Simulation summary

Task: estimate the DFT-HSE06 result for an iron dopant on a gallium site adjacent to a vacant gallium site in wurtzite gallium mononitride (N↑ − N↓ equivalent to 3 μB at q = +1 and 2 μB at q = 0) (remark: the spin is unsure; may be a broken-symmetry spin state; the carrier changes its orbital on the way; such barriers missed their lab check, and real ones can be far lower).
Answer: activation barrier for capture of a hole at charge 0, Marcus model 0.06 eV

Q: What does DFT-r2SCAN give for a strontium dopant on a hafnium site adjacent to a vacant oxygen site in monoclinic hafnium dioxide (No. 14) (O site type: 3 × Hf at mean 2.08 Å, spin polarization 0 μB at q = +2 and 1 μB at q = +1, metastable minimum used for q = +1) (remark: one charge is never the lowest (negative U); other motions may carry the capture; the carrier moves to other atoms on the way, and a lower barrier may exist; such barriers missed their lab check, and real ones can be far lower)?
A: The Marcus activation energy for electron capture by the defect in charge state +2 is 0.03 eV.

Task: estimate the DFT-r2SCAN result for a phosphorus dopant on an oxygen site in β-gallia (No. 12) (O site type: 3 × Ga at mean 1.87 Å, spin polarization 1 μB at q = +2 and 0 μB at q = +1, metastable minimum used for q = +2) (remark: one charge is never the lowest (negative U); the host also self-traps holes; from an extrapolated curve; such barriers missed their lab check, and real ones can be far lower).
Answer: activation barrier for capture of a hole at charge +1, Marcus model 0.09 eV

Q: What does DFT-HSE06 give for a vacancy of C next to interstitial H in 4H-SiC (P63mc) (on the quasi-cubic site of C, net spin 1 μB at charge +2 and 0 μB at charge +1, in a metastable form at charge +2) (remark: one charge is never the lowest (negative U); such barriers missed their lab check, and real ones can be far lower)?
A: The Marcus activation energy for electron capture by the defect in charge state +2 is 0.83 eV, the classical hole trapping barrier from configuration-coordinate potential energy curves, defect charge +1 before capture is 0.01 eV and the activation barrier for capture of a hole at charge +1, Marcus model is 0.01 eV.

Q: What does DFT-r2SCAN give for a carbon dopant on an oxygen site in alpha-aluminium oxide (No. 167) (N↑ − N↓ equivalent to 0 μB at q = +6 and 1 μB at q = +5, higher-lying local minimum at q = +5) (remark: it has rearranged away from the named sites; one charge is never the lowest (negative U); the same atoms are lower as another defect; an unsure charge correction; such barriers missed their lab check, and real ones can be far lower)?
A: The Marcus activation energy for electron capture by the defect in charge state +6 is 1.83 eV, the classical hole trapping barrier from configuration-coordinate potential energy curves, defect charge +5 before capture is 0.00 eV and the activation barrier for capture of a hole at charge +5, Marcus model is 0.00 eV.

Task: estimate the DFT-r2SCAN result for a platinum dopant on an aluminum site in 2H-aluminium nitride (N↑ − N↓ equivalent to 2 μB at q = -1 and 1 μB at q = -2) (remark: such barriers missed their lab check, and real ones can be far lower).
Answer: Marcus activation energy for electron capture by the defect in charge state -1 0.32 eV and activation barrier for capture of a hole at charge -2, Marcus model 1.57 eV

Q: What does DFT-r2SCAN give for the iron interstitial in ZB gallium monoarsenide (N↑ − N↓ equivalent to 4 μB at q = +2 and 3 μB at q = +1, higher-lying local minimum at q = +2) (remark: one charge would lose its carrier to a band; from an extrapolated curve; such barriers missed their lab check, and real ones can be far lower)?
A: The Marcus activation energy for electron capture by the defect in charge state +2 is 2.10 eV, the classical hole trapping barrier from configuration-coordinate potential energy curves, defect charge +1 before capture is 0.22 eV and the activation barrier for capture of a hole at charge +1, Marcus model is 0.22 eV.

Task: estimate the DFT-HSE06 result for As on Si's site next to interstitial Si in diamond cubic Si (Fd-3m) (net spin 0 μB at charge +3 and 1 μB at charge +2) (remark: one charge is never the lowest (negative U); the pair isn't bound at some charges; such barriers missed their lab check, and real ones can be far lower).
Answer: Marcus activation energy for electron capture by the defect in charge state +3 0.32 eV, classical hole trapping barrier from configuration-coordinate potential energy curves, defect charge +2 before capture 0.01 eV and activation barrier for capture of a hole at charge +2, Marcus model 0.00 eV

Q: What does HISS give for the phosphorus–vacancy pair (E center) in diamond-cubic germanium (N↑ − N↓ equivalent to 1 μB at q = 0 and 0 μB at q = -1) (remark: the spin is unsure; a lower electronic state was found; such barriers missed their lab check, and real ones can be far lower)?
A: The activation barrier for capture of a hole at charge -1, Marcus model is 0.03 eV.

Task: estimate the DD-r2SCAN result for a strontium dopant on a zirconium site in monoclinic zirconium oxide (N↑ − N↓ equivalent to 1 μB at q = -1 and 0 μB at q = -2) (remark: one charge is never the lowest (negative U); from an extrapolated curve; such barriers missed their lab check, and real ones can be far lower).
Answer: Marcus activation energy for electron capture by the defect in charge state -1 1.48 eV

Q: What does DFT-HSE06 give for a manganese dopant on a silicon site in disilicon dinitride oxide (No. 36) (N↑ − N↓ equivalent to 3 μB at q = 0 and 4 μB at q = -1) (remark: such barriers missed their lab check, and real ones can be far lower)?
A: The activation barrier for capture of a hole at charge -1, Marcus model is 0.34 eV.